First-principles data

With DFT (r2SCAN), we obtain for Pb3Ag2Zn2P4 in P-3m1, No. 164 a density of states within about 0.4 eV of the Fermi level of 0.145 states/eV per atom.